Pa$\bar{3}$ ZnSe$_{2}$ (110) on an I$\bar{4}$2d CuGaTe$_{2}$ (110) substrate by r2SCAN+rVV10 with HSE06 band edges → VBM of the film relative to the substrate -0.486 eV, CBM of the film relative to the substrate -0.0328 eV